Crystal  Symmetry  Theory  Remark  Result
C₁₂H₈O₄N₂  P1̄, No. 2  r2SCAN+rVV10  -  electron effective mass at 7° from [011̄] 0.53 m₀; electron effective mass at 29° from [111] 1.7 m₀; conduction-band effective mass at 6° from the a axis 5.6 m₀
Ni₃Cu  Pmmm, No. 47  r²SCAN  -  luminous transmittance of a 10 nm thick film 24 %; hyperbolic bandwidth 0.00 eV; mean ε2 over 800–2500 nm (interband only, no Drude term) 44
CsK2PbCl5  Immm  r2SCAN+rVV10 shifted to the HSE06 gap  -  n(0) 1.72; ε∞ 2.95; optical constant n at 589 nm 1.76; zero-frequency electronic birefringence Δn(0) 0.070; optical birefringence at 589 nm 0.095; Vd 21
C16H24MgN2O8  P-1  r2SCAN+rVV10  -  size of the Mg NMR quadrupolar coupling CQ 4.15 MHz; Mg NQR frequency ν_NQR (highest line) 1.20 MHz
V2RhPd  P4/mmm  r²SCAN  With all its spins parallel, the crystal lies 21 meV per spin above this order in r2SCAN, which is far less than in the model. So its spins don't follow the model, and none of these values can be relied on  Curie–Weiss temperature -336 K
C16H14N2O6S2  P21/c  r2SCAN+rVV10  -  N 2p electron count per atom (filled states) 3.9; occupied N 2p band center relative to the valence band maximum -5.14 eV; S 3p electron count per atom (filled states) 1.6; occupied S 3p band center relative to the valence band maximum -7.12 eV
Na₂TcBr₆  P2₁/c, No. 14  r2SCAN+rVV10  -  Tc 4d electron count per atom (filled states) 5.3; occupied Tc 4d band center relative to the valence band maximum -2.66 eV; Br 4p electron count per atom (filled states) 5.4; occupied Br 4p band center relative to the valence band maximum -1.72 eV
ScMg2Pt3  P4/mmm  r²SCAN  -  average QTAIM charge of Sc 1.68 e; average QTAIM charge of Mg 1.62 e; average QTAIM charge of Pt -1.64 e
Na₃Mn₂SbS₆  C2/m, No. 12  r2SCAN shifted to the HSE06 gap  -  calculated absorption onset relative to the band gap 0.09 eV; direct-transition absorption onset at α = 10 × 10⁴ cm⁻¹ 1.49 eV; optical absorption coefficient for vertical transitions at a wavelength of 589 nm 1.5 per μm; ideal solar cell efficiency for a 0.5 μm thick absorber with direct absorption only 25.1 %
C₂₀H₂₀Cl₂N₂O₄  P1̄, No. 2  r2SCAN+rVV10  -  formation energy per atom -0.2 eV/atom
Ca6ZnGa  I4/mmm  r²SCAN  -  interband ε2 at 3 eV 4.0; interband ε2 at 5 eV 3.7
Hf₄Zr₃  P6₃/m, No. 176  r²SCAN  -  real dielectric function ε1(633 nm) -0.24; imaginary permittivity ε″ at 633 nm 29
Y₄NiSe₂S  P2/m, No. 10  r²SCAN  -  elastic constant C11 127 GPa; elastic constant C12 45.0 GPa; elastic constant C13 47.9 GPa; elastic constant C22 136 GPa; elastic constant C23 51.4 GPa; elastic constant C33 128 GPa
Mo₂O₄(PO₄)  P2₁2₁2₁, No. 19  r2SCAN+U  -  bulk elastic modulus 65 GPa
HfP₂O₆F₂  P3̄m1, No. 164  r2SCAN+rVV10  -  elastic constant C11 181 GPa; elastic constant C12 46.8 GPa; elastic constant C13 16.7 GPa; elastic constant C33 17.2 GPa; elastic constant C44 29.1 GPa; elastic constant C14 -15.3 GPa
RaPb₂(CO₃)₂F₂  R3̄m, No. 166  r2SCAN shifted to the HSE06 gap+SOC  -  direct-transition absorption onset at α = 1 × 10⁴ cm⁻¹ 5.03 eV; calculated absorption onset relative to the band gap 0.03 eV; direct-transition absorption onset at α = 10 × 10⁴ cm⁻¹ 5.03 eV; optical absorption coefficient for vertical transitions at a wavelength of 589 nm 0.00 per μm; ideal solar cell efficiency for a 0.5 μm thick absorber with direct absorption only 0.0 %